| Formula | Case | Theory | Remark | Reaction energy to the adsorbed products, relative to the separated reactants [eV] |
|---|---|---|---|---|
| bare (0001) face of ruthenium | reaction Ru(tmm)(CO)3 → C7H5O3Ru* + H* (by C-H scission; Ru(tmm)(CO)3 = tricarbonyl(trimethylenemethane)ruthenium) at a full inhibitor layer of butyl(dimethylamino)dimethylsilane (bound by SiMe2(nBu)(NMe2) → SiC8H20N* + ½ H2; 1.9 per nm²), 1.57 nm² cell | optB88-vdW//r²SCAN+rVV10 | not checked against measurements; no path to this product was searched; the inhibitors move aside, over an unknown barrier | -2.80 |
| amorphous HfO2 with 6.7 OH per nm² | reaction O-[C2H6ClSi]* + Hf(NMe2)4 → O-Hf(NMe2)3* + [C2H6ClSi]NMe2 (Hf(NMe2)4 = tetrakis(dimethylamido)hafnium) at a full inhibitor layer of dichlorodimethylsilane (bound by SiMe2Cl2 + H* → SiC2H6Cl* + HCl; 3.3 per nm²), 1.19 nm² cell | HSE06-D3(BJ)//r²SCAN+rVV10 | not checked against measurements; one patch of a glass that a learned potential made | 0.91 |